First-principles data

formula & symmetry & system & theory & remark & result & measured \\
\hline
Ta & Im-3m & at 2 GPa & GGA-PBEsol & - & N(E) within ~0.2 eV of E_F 1.292 states/eV per atom; ⟨v_F⟩ 6.197 10⁵ m/s; melting temperature 3112 K & Ta (cubic, Im-3m) at ambient pressure: melting point = 2996 °C \\
PtNi3GeSi3 & Pm & -1% uniaxial strain along [100] & GGA-PBEsol & - & N(E) within ~0.2 eV of E_F 0.285 states/eV per atom; strain energy per atom 0.823 meV atom⁻¹; uniaxial stress σ (positive in tension) -1.951 GPa & - \\
cubic FeCo2Pt & No. 225 & - & DFT-LDA & - & N(E) within ~0.2 eV of E_F 1.521 states/eV per atom; ⟨v_F⟩ 2.161 10⁵ m/s; spin polarisation of the electronic states near the Fermi level -67.93 %; maximum site-projected spin moment 2.602 μB & - \\
cubic NbRu2Ir & No. 225 & - & rSCAN & - & N(E) within ~0.2 eV of E_F 1.898 states/eV per atom; ⟨v_F⟩ 2.456 10⁵ m/s & - \\
tetragonal LaAlPb & No. 109 & - & revTPSS & - & N(E) within ~0.2 eV of E_F 0.383 states/eV per atom & - \\
orthorhombic nickel monogermanide & - & - & RPBE+SOC & - & N(E) within ~0.2 eV of E_F 0.296 states/eV per atom & - \\
trigonal Ta3Mo3C2N & No. 143 & - & GGA-PBEsol & - & N(E) within ~0.2 eV of E_F 0.422 states/eV per atom & - \\
rhombohedral HfNb4C2N3 & No. 160 & 8 GPa & GGA-PBE & - & N(E) within ~0.2 eV of E_F 0.313 states/eV per atom & - \\
tetragonal MnFePd3Ni3 & No. 115 & +1% [110] uniaxial strain, lateral dimensions fixed & GGA-PBEsol & - & N(E) within ~0.2 eV of E_F 0.694 states/eV per atom; spin polarisation of the electronic states near the Fermi level -55.05 %; maximum site-projected spin moment 3.692 μB & - \\
hexagonal Co3Pd & No. 187 & - & r2SCAN meta-GGA & - & N(E) within ~0.2 eV of E_F 0.776 states/eV per atom; ⟨v_F⟩ 3.634 10⁵ m/s; spin polarisation of the electronic states near the Fermi level -66.11 %; maximum site-projected spin moment 1.927 μB & - \\
trigonal CoCuSn2 & No. 164 & - & optB86b-vdW & - & N(E) within ~0.2 eV of E_F 0.648 states/eV per atom; ⟨v_F⟩ 5.408 10⁵ m/s & - \\
FeNi5 & P-3m1 & -1.2% uniaxial strain along [0001] & GGA-PBE & - & N(E) within ~0.2 eV of E_F 1.376 states/eV per atom; spin polarisation of the electronic states near the Fermi level -74.77 %; maximum site-projected spin moment 2.517 μB; strain energy per atom 1.673 meV atom⁻¹; uniaxial stress σ (positive in tension) -3.877 GPa & - \\
orthorhombic Ni2AlAs & No. 26 & biaxially strained by +3% in the (100) plane & GGA-PBEsol & - & N(E) within ~0.2 eV of E_F 0.380 states/eV per atom; strain energy per atom 10.78 meV atom⁻¹; average in-plane stress (tensile positive) 4.228 GPa & - \\
tetragonal PtZnAl4 & No. 97 & under uniaxial strain of +1.6% in the [001] direction & GGA-PBEsol & - & N(E) within ~0.2 eV of E_F 0.352 states/eV per atom & - \\
dhcp Al & P63/mmc & +2.25% shear strain between [1-100] and [11-20] & DFT-LDA & - & N(E) within ~0.2 eV of E_F 0.400 states/eV per atom; ⟨v_F⟩ 12.99 10⁵ m/s; strain energy per atom 0.629 meV atom⁻¹; shear stress σ_s 0.731 GPa & - \\
monoclinic CuZnO2 & No. 11 & - & rVV10 & - & N(E) within ~0.2 eV of E_F 0.226 states/eV per atom & - \\
hexagonal LaRu3Sn2 & No. 191 & - & r2SCAN+rVV10 & - & N(E) within ~0.2 eV of E_F 0.874 states/eV per atom; spin polarisation of the electronic states near the Fermi level -31.62 %; maximum site-projected spin moment 0.617 μB & - \\
tetragonal Mn3Co3GaSn & No. 99 & - & GGA-PBEsol & - & N(E) within ~0.2 eV of E_F 1.038 states/eV per atom; spin polarisation of the electronic states near the Fermi level -12.16 %; maximum site-projected spin moment 2.522 μB & - \\
rhombohedral BaTi2HfO6 & No. 155 & 6 GPa & GGA-PBE & - & N(E) within ~0.2 eV of E_F 0.403 states/eV per atom; spin polarisation of the electronic states near the Fermi level 36.77 %; maximum site-projected spin moment 0.536 μB & - \\
IrAgCdSn & P21 & -1.6% biaxial strain in the (100) plane & GGA-PBE & - & N(E) within ~0.2 eV of E_F 0.263 states/eV per atom; strain energy per atom 5.009 meV atom⁻¹; average in-plane stress (tensile positive) -2.559 GPa & - \\
monoclinic Zn2PbSn & No. 6 & biaxially strained by +1% in the (001) plane & GGA-PBE & - & N(E) within ~0.2 eV of E_F 0.403 states/eV per atom; ⟨v_F⟩ 11.04 10⁵ m/s; strain energy per atom 1.024 meV atom⁻¹; average in-plane stress (tensile positive) 0.642 GPa & - \\
orthorhombic MoPt2 & No. 71 & under +1.5% shear between [001] and [010] & GGA-PBE & - & N(E) within ~0.2 eV of E_F 0.595 states/eV per atom; ⟨v_F⟩ 5.423 10⁵ m/s & - \\
trigonal TaWS2Se2 & No. 156 & - & rVV10 & doubtful: the average over energy may be far from the value at the Fermi level itself, and can even change the other way & N(E) within ~0.2 eV of E_F 0.462 states/eV per atom & - \\
monoclinic AgGaTe2 (silver gallium ditelluride) & No. 12 & - & r2SCAN meta-GGA & - & N(E) within ~0.2 eV of E_F 0.496 states/eV per atom; ⟨v_F⟩ 6.375 10⁵ m/s & - \\
FeNiB2 & Pmn21 & - & DFT-LDA & doubtful & N(E) within ~0.2 eV of E_F 0.403 states/eV per atom & - \\
Sr2ZrCN4 & C2/m & - & r2SCAN meta-GGA & - & N(E) within ~0.2 eV of E_F 0.403 states/eV per atom & - \\
hexagonal HfNbC2 & No. 187 & in the TiNbC2 lattice & AM05 & - & N(E) within ~0.2 eV of E_F 0.631 states/eV per atom; ⟨v_F⟩ 3.269 10⁵ m/s & - \\
tetragonal SrFeCO2 & No. 123 & under uniaxial strain of +1.5% in the [001] direction & GGA-PBE & - & N(E) within ~0.2 eV of E_F 0.354 states/eV per atom; spin polarisation of the electronic states near the Fermi level 0.42 %; maximum site-projected spin moment 2.133 μB; strain energy per atom 2.438 meV atom⁻¹; uniaxial stress σ (positive in tension) 4.382 GPa & - \\
Pd3Sn & P-6m2 & - & DFT-LDA & - & N(E) within ~0.2 eV of E_F 0.730 states/eV per atom; ⟨v_F⟩ 3.828 10⁵ m/s & - \\
monoclinic HfTiSi2 & No. 11 & biaxially strained by +1.2% in the (001) plane & GGA-PBEsol & - & N(E) within ~0.2 eV of E_F 0.275 states/eV per atom; strain energy per atom 3.869 meV atom⁻¹; average in-plane stress (tensile positive) 3.376 GPa & - \\
monoclinic RuCo2Cu & No. 8 & biaxially strained by -3% in the (100) plane & GGA-PBEsol & - & N(E) within ~0.2 eV of E_F 1.202 states/eV per atom; ⟨v_F⟩ 2.488 10⁵ m/s; spin polarisation of the electronic states near the Fermi level -23.07 %; maximum site-projected spin moment 1.552 μB & - \\
tetragonal Fe2Co2PtNi & No. 123 & - & TPSS & - & N(E) within ~0.2 eV of E_F 0.809 states/eV per atom; spin polarisation of the electronic states near the Fermi level -63.83 %; maximum site-projected spin moment 2.795 μB & - \\